Formula, Case, Theory, Remark, Result
a-SiO2 with a surface OH coverage of 4.1 per nm², "reaction O-H* + Mo(MeCp)(CO)2(NO) → O-Mo(CO)2(NO)* + MeCpH (Mo(MeCp)(CO)2(NO) = dicarbonyl(methylcyclopentadienyl)(nitrosyl)molybdenum) at a full inhibitor layer of acetic acid (bound by AcOH + OH* → C2H3O2* + H2O; 3.4 per nm²), 1.45 nm² cell", r2SCAN+rVV10, one patch of a glass that a learned potential made; the slab has a lower form, "reacting H-C distance at the transition state 1.52 Å; reacting Mo-O distance at the transition state 2.37 Å; reacting O-H distance at the transition state 1.19 Å; TS Mo–C distance (reacting, shortest of 5) 2.47 Å; rTS(Mo–C), longest of 5 reacting contacts 3.61 Å"
a-HfO2 with a surface OH coverage of 6.7 per nm², "reaction O-H* + LaCp3 → O-La(C5H5)2* + CpH (LaCp3 = tris(cyclopentadienyl)lanthanum) at a full inhibitor layer of butanethiol (bound by BuSH + OH* → C4H9S* + H2O; 3.3 per nm²), 1.19 nm² cell", r2SCAN+rVV10, "one patch of a glass that a learned potential made; the inhibitors move aside, over an unknown barrier", "reacting H-C distance at the transition state 1.31 Å; reacting La-O distance at the transition state 2.61 Å; reacting O-H distance at the transition state 1.32 Å; TS La–C distance (reacting, shortest of 5) 3.01 Å; rTS(La–C), longest of 5 reacting contacts 3.41 Å"